Simulation summary

WTiO4 [Pnc2], neutral O vacancy (next to 1 Ti and 2 W), 24-atom cell; r²SCAN; density of states within about 0.4 eV of the Fermi level: 0.477 states/eV per atom
hexagonal SrPtAs [P63/mmc], (11-20)-oriented surface, 6.5 Å thin film; r²SCAN (remark: doubtful); density of states within about 0.4 eV of the Fermi level: 0.884 states/eV per atom
orthorhombic RhIr3O8 [Cmmm]; PBE; density of states within about 0.4 eV of the Fermi level: 0.477 states/eV per atom
Ag, neutral native silver interstitial, simulation box of 27 atoms; PBEsol (remark: doubtful); density of states within about 0.4 eV of the Fermi level: 0.244 states/eV per atom
rock-salt HfN, neutral hafnium-site vacancy, simulation box of 32 atoms; LDA; density of states within about 0.4 eV of the Fermi level: 0.279 states/eV per atom
monoclinic La7RuPdTe2 [Cm]; PBE; density of states within about 0.4 eV of the Fermi level: 0.995 states/eV per atom
rhombohedral Zr3C2 [R-3c]; MS2; density of states within about 0.4 eV of the Fermi level: 0.563 states/eV per atom
monoclinic Nb6BC3 [C2], neutral carbon-site vacancy (next to 1 B), simulation box of 30 atoms; PBEsol; density of states within about 0.4 eV of the Fermi level: 0.401 states/eV per atom